Computed values

According to harmonic transition-state theory on rev-vdW-DF2, the reaction Ta(NH2)(HI)I2* → Ta(NH2)I2* + HI* on N-terminated ε-TaN(10-11) (remark: this method missed its lab check on barriers; the saddle is mainly another motion than the bond's breaking; further bonds break past the saddle) has a log10 of the forward rate constant in s⁻¹ (200 °C) of 12.2, a log10 of the forward rate constant in s⁻¹ (300 °C) of 12.3, a log10 of the forward rate constant in s⁻¹ (400 °C) of 12.4 and a log10 of the backward rate constant in s⁻¹ (300 °C, per site at unit coverages) of 6.6. According to r2SCAN molecular dynamics, the recoil ejection of F from the surface of SiO<sub>2</sub> in the α-cristobalite phase with 4.9 F atoms per nm² on its (101) facet (kick 25° from the outward normal at a random open azimuth to the F atom, which has 1 F-Si bond to the surface and is outermost, 1.63 nm² cell at 0 K) (remark: not checked against measurements) has a threshold recoil energy of 8.07 eV and a ratio of the threshold recoil energy to the frozen-atom removal energy of 1.14. At the r2SCAN-D4//ωB97X-D3(BJ) level, the gas-phase abstraction GaF3 + CH3 → GaF2 + CH3F shows a reaction enthalpy at 298 K of 56.2 kJ/mol. According to r2SCAN+rVV10, TiO<sub>2</sub> in the rutile structure with Ti partially replaced by Mg and Ta (1 and 2, respectively, in 16 formula units) (most stable of the configurations tested, unstressed, monoclinic Cm) (remark: not checked against measurements; the rutile cell can't hold a distortion that may lower it) has an effective coordination number of Ta of 6, a largest displacement of Ta from its ideal site of 0.05 Å, a mean bond length of Mg of 2.044 Å, a shortest bond of Mg of 2.033 Å, an effective coordination number of Mg of 6 and a largest displacement of Mg from its ideal site of 0.02 Å. According to r2SCAN+rVV10 with PBEsol's Born charges and ε∞, the Ruddlesden-Popper form of Ca<sub>2</sub>HfO<sub>4</sub> (stress-free, space group Pbca, the ideal Ruddlesden-Popper cell's axes a ≤ b, single domain at 0 K and fixed strain) has a static permittivity along a of 19.3, a static permittivity along b of 19.3 and a static permittivity along c of 13.6. At the harmonic transition-state theory on optB88-vdW//rev-vdW-DF2 level, the formation of Al(CH<sub>3</sub>O)* and N(CH<sub>3</sub>)<sub>2</sub>* from Al(N(CH<sub>3</sub>)<sub>2</sub>)(CH<sub>3</sub>O)* on the Al<sub>3</sub>Ta(110) surface terminated by aluminum (remark: the same calculation in rev-vdW-DF2 missed its lab check on barriers) shows a log10 of the forward rate constant in s⁻¹ (200 °C) of 3.1, a log10 of the forward rate constant in s⁻¹ (300 °C) of 5.0, a log10 of the forward rate constant in s⁻¹ (400 °C) of 6.3 and a log10 of the backward rate constant in s⁻¹ (300 °C, per site at unit coverages) of 9.1. At the HSE06 level, wurtzite Al0.67Sc0.33N with O on 6.25% of the anion sites and compensating vacancies on 2.08% of the cation sites (stress-free, one quasi-random Al31Sc16N45O3 cell) (remark: not checked against measurements) shows a lattice constant a of 3.264 Å and a lattice constant c of 5.000 Å. According to PBEsol, the 180° domain wall on (100) in polar orthorhombic (Pca21) Hf<sub>0.5</sub>Zr<sub>0.5</sub>O<sub>2</sub> (with the tetragonal pattern reversed and the polar layers in register, cations ordered in planes that alternate along a) (remark: not checked against measurements) has a wall energy of 241.3 mJ/m², a barrier for the whole wall to move one step (with oxygen crossing the cation plane) of 51.0 mJ/m² and a change in polarization across the wall (with oxygen crossing the cation plane) of 133.9 μC/cm². At the ωB97X-D3(BJ) level, the gas-phase oxidative addition Ru(cymene) + H2O → RuH(cymene)(OH) (cymene: p-cymene) shows a O-H distance (reacting bond in the second reactant) of 0.96 Å, a O-H Mayer bond order (reacting bond in the second reactant) of 1.00 and a Hirshfeld charge on the O in the second reactant of -0.33 e. According to LAK on r2SCAN geometries, a Ga atom (neighbours O at 1.85, 1.88, 1.92 and 2.22 Å; nearest metal Ga at 3.00 Å; 1.54 Å from the defect) with the most spin in its sphere at an O vacancy (charge +1; the missing O was bonded to 3 Ga; nearest metals Ga at 1.5 Å, Ga at 1.8 Å, Ga at 2.3 Å, Ga at 3.2 Å and Ga at 3.3 Å) in amorphous-phase Ga<sub>2</sub>O<sub>3</sub> (remark: not checked against measurements; a learned potential made the glass; the isotropic part lacks core polarization; this form is never the stable one in HSE06) has an isotropic ⁶⁹Ga hyperfine coupling of 1125 MHz, a principal ⁶⁹Ga hyperfine value (smallest in size) of 1071 MHz, a principal ⁶⁹Ga hyperfine value (middle in size) of 1074 MHz and a principal ⁶⁹Ga hyperfine value (largest in size) of 1231 MHz. According to RPBE ΔSCF on r2SCAN+rVV10 geometries, a Cl atom (bonded to Si, and to Ru of the surface; one of 2 alike) of intact adsorbed SiMeCl3 on clean RuAl(110) surface (adsorbate coverage of 1.00 per nm²) (remark: not checked against measurements; at best metastable, as a reacted form is lower) has a core-level Cl 2p3/2 binding-energy shift (relative to Cl bonded to Si in gaseous SiMeCl3, after adding the adsorbate-free surface's work function) of -1.14 eV. At the B3LYP-D4/C-PCM with no outer waters level, [Ru(C<sub>2</sub>H<sub>3</sub>O<sub>2</sub>)<sub>2</sub>(H<sub>2</sub>O)<sub>4</sub>]⁺(aq) (octahedral, doublet, ligand bound by 2 carboxyl O; ligand, in any protonation state: acetate) shows a bond length from Ru to the ligand's carboxyl O of 1.992 Å, a shortest bond length from Ru to water of 2.079 Å and a longest bond length from Ru to water of 2.121 Å. At the RPBE//rev-vdW-DF2 level, the elementary step cyclo[C(C(CH)(CH<sub>3</sub>))CHCHC(CH<sub>3</sub>)CHCH]* + O* -> cyclo[C(C(CH)(CH<sub>3</sub>))CHCHC(CH<sub>2</sub>)CHCH]* + OH* on the Ru(10-11) surface shows an activation barrier from the separately adsorbed reactants of 1.40 eV. According to r2SCAN+rVV10, the clean TiN(100) surface with an adsorbed Nb_5 cluster (putative global minimum, unreacted with the surface) (remark: this method missed its lab check) has a binding energy per atom against isolated adatoms (positive if bound) of 1.96 eV, an energy to detach one atom as an isolated adatom of 1.72 eV, an energy per atom relative to the bulk metal of 1.56 eV, a binding energy per atom against free atoms (positive if bound) of 5.20 eV and an energy to split into adsorbed clusters of 3 and 2 atoms of 2.87 eV. At the ωB97M-V/SMD//B3LYP-D4 level, the second transition state in the aqueous cleavage of the Si-O bond of Si(OH)3-OGa(OH)2(H2O) (a cluster model of a silicate of Ga) by OH⁻ (3 further explicit waters, etchant at 1 mol/L, associative path; at this point: Si-O breaks) shows a Si-O Wiberg bond order (bond to the leaving group) of 0.23, an intrinsic atomic orbital charge on the central Si of 1.89 e and an intrinsic atomic orbital charge on the leaving O of -0.87 e. According to r2SCAN+rVV10//rev-vdW-DF2, SiCl3N(CH3)2 adsorbed on Si-terminated ZrSi2(021) (axes c < a < b) (remark: the same calculation in rev-vdW-DF2 missed its lab check on binding energies) has a harmonic free energy of adsorption at 10 Pa (200 °C) of 0.66 eV, a harmonic free energy of adsorption at 10 Pa (300 °C) of 0.92 eV and a harmonic free energy of adsorption at 10 Pa (400 °C) of 1.19 eV. At the DLPNO-CCSD(T)/CBS//B3LYP-D4 plus ωB97M-V/SMD solvation level, the splitting of the silicon–oxygen bond in Si(OH)<sub>2</sub>F-OH by the joint action of HF and the H<sub>3</sub>O⁺ cation in water (with 3 extra water molecules treated explicitly, 1 mol L⁻¹ preassembled etchant, via an associative pathway) (remark: this method missed its lab check; in ωB97M-V/SMD it lies below a neighboring minimum, so is no barrier from that side) shows a Gibbs energy of the second transition state relative to the separated reactants (H transfer, 25 °C) of 29.4 kJ/mol. At the LAK on r2SCAN geometries level, an O atom (bonded to 2 In, 1 Ga and 1 Zn at 1.93 to 2.22 Å) in amorphous-phase InGaZnO<sub>4</sub> (defect-free, melt-quenched sample 8) (remark: such values missed their lab check; a learned potential made the glass) shows a quadrupole coupling C_Q of ¹⁷O of -2.80 MHz. At the r2SCAN level, Si-doped InP (F-43m, 6.25% of P sites substituted, 1.2×10²¹ cm⁻³) (ordered neutral dopants, lattice constants fixed at pristine r2SCAN+rVV10 values) (remark: not checked against measurements) shows a mean linear lattice strain if the cell were freed of 0.148 %, a linear lattice strain per dopant density of 1.20 Å³ and a calculated change in the band gap from the dopants' lattice strain alone of -0.026 eV. According to ωB97M-V/SMD//B3LYP-D4 with 12 explicit outer waters and a learned potential's vibrations, the aqueous conversion of [Ni(H2P2O7)(H2O)5] (octahedral, triplet, ligand bound by 1 phosphoryl O, protonated at phosphoryl O ×2) to [Ni(H2P2O7)(H2O)4] (octahedral, triplet, ligand bound by 2 phosphoryl O, protonated at phosphoryl O ×2) (balanced by liquid water; ligand, in any protonation state: pyrophosphate) (remark: not checked against measurements; unsure by about 10 kJ/mol) has a standard Gibbs energy change at 25 °C of 7.0 kJ/mol. At the PBEsol level, the band of the rock of NH2 bonded to Al and N (mixed with the twist of NH2 bonded to Al and N; one mode per cell) at the reacting site after the step N2H4(g) → N2H3* + H* (at two bonded surface atoms (bare Al and bare N)) on clean AlN(10-10) (1.2 nm² supercell) (remark: not checked against measurements; the product may have lower forms; rough, from few k-points) shows an infrared intensity (per cell, summed over both in-plane directions) of 160 km/mol. At the HISS level, an O vacancy near the interface between amorphous Al<sub>2</sub>O<sub>3</sub> and bixbyite In<sub>2</sub>O<sub>3</sub>(001), Al<sub>2</sub>O<sub>3</sub> on top (7.3 Å into the bixbyite In2O3 from interface 1, at a site bonded to 4 In) (remark: one site in one model; shallow levels aren't counted) shows a stable charge with the Fermi level at the VBM of bixbyite In2O3 of 2 e and a stable charge with the Fermi level at the CBM of bixbyite In2O3 of 0.00 e. According to PBEsol on r2SCAN geometries, the recoil ejection of SiF from the surface of Si(100)-(2×1), with one H on each dimer atom, then modified (H replaced by F: 1.7 per nm²) (kick along the outward normal to the group SiF as a whole, which has 3 Si-Si bonds to the surface and whose Si lies 1.51 Å below the highest atom, 1.18 nm² cell at 0 K) (remark: the same calculation in r2SCAN missed its lab check on differences between elements' cohesive energies) has a frozen-atom removal energy (to take neutral SiF far away with every atom frozen) of 6.41 eV. At the r2SCAN+rVV10//rev-vdW-DF2 level, the reaction Mo((CH3)3CNH)((CH3)3CN)(NH)* → Mo((CH3)3CN)2(NH)* + H* on Mo/N-terminated β-Mo2N(001) (remark: the same calculation in rev-vdW-DF2 missed its lab check) shows an activation barrier from the adsorbed reactant of 1.00 eV. At the r2SCAN level, a Si<sub>P</sub> center in zinc-blende BP (in the q = -1 charge state) shows a displacement of Si from the lattice site of 0.00 Å. At the rev-vdW-DF2 on r2SCAN+rVV10 geometries level, one HCl molecule in hydrogenated amorphous silicon carbonitride (SiCN:H) with 39% H (modelled as Si36N22C28H54) (at one cell's bottleneck, centred 0.97 Å from the nearest atom of the undisturbed glass, closest contact H to H 1.86 Å) (remark: not checked against measurements; the glass is a bond-switching model; for the intact gas, which may also react with the glass; the gas reacts beyond the saddle; one of the path's saddles is unconfirmed, so the barrier may be too low; the top is approximate, as no saddle converged) shows a barrier to permeation (highest point of the easiest path through the glass, relative to the free gas) of 0.74 eV and a barrier to diffusion (highest point of the easiest path through the glass, relative to the lowest site) of 1.08 eV. According to r2SCAN+rVV10, the reaction Cl* + aniline → NHPh* + HCl on β-Si3N4(0001) with 6.0 Cl and 6.0 NH per nm² (1.50 nm² cell) has a length of the new N-Si bond in the product of 1.73 Å. At the rev-vdW-DF2 level, SiI<sub>3</sub>* on TiSi<sub>2</sub>(131) (C54 phase, Si/Ti termination, cell with a < b < c) (remark: this method missed its lab check; some starts fell apart, so it may be short-lived) shows a formation energy (against HI(g), SiH4(g) and H2(g)) of -4.88 eV. According to rev-vdW-DF2, Pt(PF<sub>3</sub>)(ads) → Pt(ads) + PF<sub>3</sub>(ads) on PtSi(011) (Si termination, axis order b < a < c) has a Pt-P distance in the transition state (breaking bond) of 3.18 Å, a magnitude of the transition state's imaginary frequency (rigid slab) of 45 cm-1, a net Bader charge on the adsorbate in the transition state of -0.89 e and a zero-point correction to the forward barrier of -0.05 eV. According to r2SCAN+rVV10, wurtzite Al0.67Sc0.33N with Mg on 2.08% of the cation sites and Ti on 2.08% of the cation sites (stress-free, one quasi-random Al30Sc16TiMgN48 cell) has a longitudinal sound speed along c at open circuit of 8.68 km/s. According to rev-vdW-DF2, Si substituting for Sn in free-standing monolayer 1T-SnSe<sub>2</sub> (remark: not checked against measurements) has a formation energy when neutral (from diamond-structure Si and α-Sn) of 0.32 eV. According to r2SCAN+rVV10, the etch step (*C)3SiH + HCl(g) → (*C)3SiCl + H2(g) (HCl replacing H) on 4H-SiC(0001) surface with each topmost Si atom terminated by one H atom (0.98 nm² supercell) (remark: on the hexagonally stacked one of this polytype's two terraces) has a highest occupied level of the slab (after the step, with any gaseous product gone, relative to vacuum) of -6.28 eV, a lowest unoccupied level of the slab (after the step, with any gaseous product gone, relative to vacuum) of -3.45 eV and a change in the cell's outward dipole (after the step, with any gaseous product gone, from the surface before the step) of -0.08 e Å.